Computed values

formula	system	method	remark	result
Mo(110) with adsorbed CH2NH2	-	rev-vdW-DF2	-	net adsorbate charge (Bader partitioning of the electron density) -0.40 e; work function change upon adsorption at one adsorbate per 1.12 nm² -0.72 eV; top harmonic vibrational frequency of the adsorbed species 3411 cm-1
RuAl(110) slab with one W atom substituted at the Al site 2.1 Å below its Al/Ru-terminated surface	-	r2SCAN+rVV10 on rescaled rev-vdW-DF2 geometries	the same calculation in rev-vdW-DF2 missed its lab check on pure metals; the slab may have a lower magnetic state	substitution energy of W for Al relative to bulk W and bulk Al 0.28 eV; ΔE_seg (this site minus the equivalent site at 4.2 Å depth) -0.01 eV
F/Si(100)-(2×1) (1 ML, one F per dimer atom)	Co atom (in C7H5CoO2; bonded to 7 C) of reacted CoCp(CO)2 (inserted into a surface Si-Si bond), 0.85 nm⁻² coverage	HSE06 ΔSCF on r2SCAN+rVV10 geometries	its lab check passed, but had no case like this; its calibration, in a metal, may not carry over; other products may be lower; less sure for a transition metal in a compound	EB(Co 2p3/2) (adsorbate-free surface E_vac = 0, calibrated to one experimental line) 786.08 eV
amorphous indium gallium zinc oxide with an atomic ratio of In:Ga:Zn = 2:1:1	H atom (neighbours Ga at 1.57 Å (which has 3 O), In at 2.00 Å (4 O); nearest O at 2.44 and 2.45 Å) at an O vacancy holding two H (charge 0; as two H on metals; the missing O was bonded to 1 In, 1 Ga and 2 Zn; nearest metals In at 1.9 Å, Ga at 2.0 Å, Zn at 2.1 Å, Zn at 2.2 Å and Zn at 3.6 Å)	r2SCAN meta-GGA	such values missed their lab check, which had only other elements; a learned potential made the glass	²H NMR quadrupolar coupling parameter C_Q 0.079 MHz; asymmetry parameter η of the electric field gradient tensor 0.32
gas-phase oxidative addition of SiH2Cl2 to Ir(acac)(CO)2 to give IrH(SiHCl2)(acac)(CO)2	acac: acetylacetonate	transition-state theory with Eckart tunneling on ωB97M-V//ωB97X-D3(BJ)	this method missed its lab check on rates; may be far slower at low pressure	log10 of the per-collision reaction probability at 100 °C in the high-pressure limit -12.5; log10 of the per-collision reaction probability at 200 °C in the high-pressure limit -11.1; log10 of the per-collision reaction probability at 300 °C in the high-pressure limit -10.2; log10 of the per-collision reaction probability at 400 °C in the high-pressure limit -9.5
monoclinic HfO2(001) film with Ti3AlC(001) top and bottom electrodes	Al atom (bonded to 1 O at 1.90 Å and 7 Ti at 2.73 to 3.10 Å; in the electrode's outer plane) in a stack	PBEsol ΔSCF on r2SCAN geometries	atoms' shifts narrowly missed their lab check; one small model of the interface; the stack's own moments are left out	Al 2p binding energy relative to the Fermi level, calibrated to one measured line 73.07 eV
hydroxylated α-Al2O3(0001), with 15.3 bridging OH per nm²	C atom (in C2H5S; bonded to 3 H and C) of the adsorbed product of the step OH* + EtSH → SEt* + H2O, coverage 0.73 per nm²	r2SCAN on r2SCAN+rVV10 geometries	the product may have lower forms	net Bader charge of the carbon atom in the ground state 0.05 e; Q_Bader of C (final state, incl. core-hole charge) -1.08 e; extra electrons in the adsorbate's Bader volumes with the core hole relative to the ground state (overestimate of charge transfer) 0.11
reaction Ru(cyclo[C(C(CH3)2)CHCHC(CH3)CHCH])(chd)* → Ru(chd)* + cyclo[C(C(CH3)2)CHCHC(CH3)CHCH]* on Ru(10-11)	chd: 1,3-cyclohexadiene	rev-vdW-DF2	this method missed its lab check; close to its periodic image, so may depend on the cell's size	activation energy from the adsorbed reactant 0.66 eV
freestanding (11-20)-oriented film of wurtzite ZnO (P63mc, 10 cation layers thick)	1 O per face in a 29 Å² surface unit cell, each replaced with 2 F	PBEsol on r2SCAN+rVV10 geometries	not checked against measurements	γ_surf (mean of both faces, relative to the crystal and free HF and H2O at 0 K) 0.58 J/m2; energy relative to the bulk wurtzite (P63mc) phase and free HF and H2O at 0 K 104.9 meV per cation; reaction energy relative to the bare film per O replaced by 2 F, consuming HF and releasing H2O (negative if favorable) -0.852 eV; magnitude of the vacuum-level offset between the two faces 0.01 eV
zinc-blende silicon carbide	Cr on the Si site (Cr_Si), charge q = 0, 2S = 2, n_def = 1×10²⁰ cm⁻³	PBEsol (partly with r2SCAN force constants) + T-matrix and Boltzmann transport	the same calculation in r2SCAN missed its lab check; leaves out scattering by the defect's spin or reorientation; from a small supercell, whose images affect the defect strongly	mean phonon-defect scattering rate at 2 THz (mass perturbation only) 0.059 ns⁻¹; mean phonon-defect scattering rate at 3 THz (mass perturbation only) 0.36 ns⁻¹; mean phonon-defect scattering rate at 4 THz (mass perturbation only) 1.5 ns⁻¹; mean phonon-defect scattering rate at 6 THz (mass perturbation only) 19 ns⁻¹; mean phonon-defect scattering rate at 8 THz (mass perturbation only) 71 ns⁻¹; mean phonon-defect scattering rate at 12 THz (mass perturbation only) 33 ns⁻¹
GaN in the flat-layer P6_3/mmc-type hexagonal structure (planarity imposed), 33.3% of cation sites occupied by Sc	zero external stress, random alloy modelled by one Ga32Sc16N48 SQS	HSE06 on r2SCAN+rVV10 geometries	not checked against measurements	valence-band-edge shift from the wurtzite phase, referenced to the anions 0.87 eV; CBM relative to wurtzite CBM (aligned at the anions) 0.00 eV
AbbA AcB-stacked antiparallel heterobilayer of ZrSe2 on GaSe	sites labeled bottom to top, uppercase for anions and lowercase for cations, strained to the same lattice parameter	optB86b-vdW	not checked against measurements	potential step (top vacuum minus bottom vacuum) -171.8 mV
scission of the Si-N bond of Si(OH)F2-NHSiH3 (a Si3N4 model cluster) by HF2⁻ in aqueous solution	3 additional explicit water molecules, 1 M etchant, associative mechanism	ωB97M-V/SMD//B3LYP-D4	this method missed its lab check	E_elec(RC) rel. to isolated reactants -50.5 kJ mol⁻¹; electronic energy of TS1 (Si–F bond formation) relative to the isolated reactants -43.0 kJ mol⁻¹; relative electronic energy of the first intermediate (adduct, separated reactants = 0) -79.5 kJ mol⁻¹; electronic energy change from the isolated reactants to transition state 2 (hydrogen transfer) -69.8 kJ mol⁻¹; ΔE_elec of INT2 (adduct) vs. separated reactants -81.8 kJ mol⁻¹; relative electronic energy of the product complex (separated reactants set to zero) -123.3 kJ mol⁻¹
Ruddlesden-Popper Sr2TiO4 with 1 Ba for Sr in 4 formula units	stress-free, space group P4mm, the ideal Ruddlesden-Popper cell's axes a ≤ b, single domain at 0 K and fixed strain	DFT-LDA	the same calculation in r2SCAN+rVV10 missed its lab check	secant permittivity along b between ±1 MV/cm 76.3; induced polarization ΔP along b at E = 1 MV/cm 6.67 μC/cm2; b-axis energy storage density (ESD) at 1 MV/cm 3.23 J/cm³
amorphous indium gallium zinc oxide with an atomic ratio of In:Ga:Zn = 5:1:3	O atom (bonded to 4 In; 3.70 Å from the defect) at interstitial H (charge +1; as a hydroxyl; nearest metals Zn at 2.4 Å, In at 2.6 Å, Ga at 2.6 Å, In at 2.8 Å and In at 3.1 Å)	HSE06 on r2SCAN geometries	such values missed their lab check; a learned potential made the glass	C_Q(¹⁷O) -0.54 MHz
TiN(100) (clean surface)	bis(ethylcyclopentadienyl)ruthenium adsorbed on a full inhibitor layer of 3-hexyne (bound by hexyne → C6H9* + ½ H2; 2.8 per nm²), 1.78 nm² supercell	r2SCAN+rVV10	its electronic state is in doubt	shortest ruthenium–hydrogen distance, from the molecule to an inhibitor 2.93 Å; Δz of the precursor's Ru from the undisturbed layer's top heavy atom, positive above it 1.8 Å; net Bader charge of the adsorbed molecule 0.01 e